AlB2-type MgB2 [P6/mmm], (10-11) surface, 12.7 Å film | rMS-RPBEl | work function: 3.30 eV
BaRhB [P4/nmm], (100) surface, 9.7 Å film | r²SCAN | work function: 2.74 eV
(11-20)-oriented CoPtNi₃ surface [R3m], film thickness 7.7 Å | GGA-PBEsol | work function: 4.81 eV
Ca2LaNi [P4mm], (110) surface, 10.0 Å film | r²SCAN | work function: 2.82 eV
Rh₂InSn, (100) surface slab, parent-cubic {110} orientation, thickness of about 9 Å, with replacement of the outermost indium by iron | GGA-PBEsol | work function: 4.68 eV
(1 0 0)-oriented Ca₂ScCu₉ surface [C2/m], film thickness 8.2 Å | HSE | work function: 3.12 eV
(1 0 0)-oriented SrIr₂As₂ surface [I4/mmm], film thickness 8.1 Å | GGA-PBEsol | work function: 3.89 eV
(1 0 0)-oriented LaPd₅Ag₂ surface [I4/mmm], film thickness 4.2 Å | r²SCAN | work function: 3.95 eV
(1 0 0)-oriented IrPtNi₂Al₄ surface [I4mm], film thickness 4.1 Å | GGA-PBEsol | work function: 4.94 eV
(1 1 0)-oriented Nb₃Au₂ surface [I4/mmm], film thickness 7.2 Å | r2SCAN+SOC | work function: 4.64 eV
(1 0 0)-oriented NiPS surface [P2₁/c], film thickness 11.0 Å | r2SCAN+rVV10 | work function: 5.09 eV
(1 0 0)-oriented Ti₂W₂CN surface [I-4m2], film thickness 6.3 Å | HSE | work function: 4.00 eV
Sc5Sb4S [I4/mmm], (110) surface, 5.7 Å film | r²SCAN | work function: 3.95 eV
(1 0 0)-oriented ordered Y₂Si₀.₅Ge₀.₅S surface [I-4m2], film thickness 14.1 Å | SG4 | work function: 3.62 eV
(0 1 0)-oriented TiCoNi₄Al₄ surface [Cm], film thickness 6.1 Å | r2SCAN+rVV10 | work function: 4.80 eV
(1 1 0)-oriented Ru₂Ir₃Zn surface [P4/mmm], film thickness 5.7 Å | GGA-PBEsol | work function: 5.16 eV
LaRh2P2 [P4/nmm], (100) surface, 10.4 Å film | r2SCAN+SOC | work function: 3.88 eV
IrRh3 [Pm-3m], (111) surface, 4.4 Å film | optB88-vdW | work function: 5.32 eV
(1 1 0)-oriented TaCoNiAl surface [F-43m], film thickness 4.2 Å | SOGGA | work function: 4.59 eV
(1 1 0)-oriented ScZrRuCo surface [F-43m], film thickness 11.2 Å | GGA-PBEsol | work function: 4.09 eV
(0 0 1)-oriented CaGa₂Sn surface [Pnma], film thickness 11.3 Å | r2SCAN+D3(BJ) | work function: 4.20 eV
(1 1 0)-oriented Ca₅Zn₄Ge surface [P4/mmm], film thickness 7.6 Å | HSE | work function: 3.14 eV
(1 1 0)-oriented Sc₂RhPd surface [P4/mmm], film thickness 11.3 Å | r²SCAN | work function: 3.89 eV
OsTlOCl4, sheet | HSE | work function: 7.01 eV